First-principles data

We ran r2SCAN+rVV10 on O3 adsorbed at the bare (001) face of monoclinic ZrO2 (molecularly adsorbed at 0.93 per nm²) (remark: the surface is metastable, as it has a lower form; at best metastable, as a reacted form is lower in r2SCAN+rVV10; a bond of the surface opens) and found that its deformation energy of the surface is 1.92 eV, its deformation energy of the adsorbate is 1.15 eV, its interaction energy of the deformed adsorbate and surface is -4.85 eV, its nonlocal dispersion term of the adsorption energy is -0.25 eV, its zero-point energy change on adsorption is 0.05 eV and its highest harmonic wavenumber of the adsorbate is 958 cm-1.
When ZrCl4/α-quartz SiO2(10-10) with 7.6 vicinal Si–OH groups per nm² (molecularly adsorbed at 0.76 per nm²) is calculated with r2SCAN+rVV10, the deformation energy of the surface is 0.28 eV, the deformation energy of the adsorbate is 0.41 eV, the interaction energy of the deformed adsorbate and surface is -1.71 eV, the nonlocal dispersion term of the adsorption energy is -0.38 eV, the zero-point energy change on adsorption is 0.02 eV and the highest harmonic wavenumber of the adsorbate is 404 cm-1.